Calculated properties

rVV10 predicts that a 2D slab of monoclinic TeO3 (tellurium trioxide) (C2/m) (3 layers) has an electron affinity of 7.32 eV.